Formula & Symmetry & Case & Functional & Result \\
\hline
RuIr(0 0 1) surface & #51 & 14.1 Å thick layer & r²SCAN+rVV10 & electron work function 5.4 eV \\
RbLiZnO$_{2}$(1 0 0) surface & #119 & 7.0 Å thick layer & DFT (LDA) & calculated minimum direct band gap 2.235 eV \\
HfPd$_{6}$Al & #123 & Ag$_{\mathrm{Pd}}$ defect (next to 4 Hf and 8 Pd), 1 in every 24 substituted & DFT-PBEsol & substitutional energy 0.7 eV \\
Nb$_{4}$CuGaC$_{2}$ & #187 & - & DFT-PBEsol & C$_{33}$ 288.5 GPa; C$_{44}$ 110.9 GPa; polycrystalline Poisson's ratio ν (Hill average) 0.276; v$_{L}$ (polycrystal) 6.486 km s⁻¹; transverse wave speed c$_{T}$ in a polycrystalline solid 3.606 km s⁻¹; Debye temperature (elastic) 497.1 K \\